Fr2TlScBr6 [Fm-3m] by r2SCAN+rVV10 -> electron effective mass 5.60 m₀
Rb₃P (trirubidium phosphide) [#194] by r2SCAN+rVV10 -> NN Rb–P separation 3.41 Å